DFT results

an O vacancy with added H near the interface of SiO2 on the polar faces of GaN (5.8 Å inside the a-SiO2 layer, measured from interface 1 with the Ga-face (0001) of GaN) was studied in r2SCAN (remark: one site in one model; the passivant doesn't stay bonded at the defect; the defect moves or rebonds away from this site; not checked against measurements), where its H passivation (binding) energy vs. interstitial H at 3.9 Å depth in amorphous SiO2, E_F − E_V = 0 in GaN, positive if bound equals -0.24 eV and its binding energy of H referenced to interstitial H (3.9 Å into the amorphous SiO2), Fermi energy at mid-gap of GaN, positive = bound equals -0.24 eV.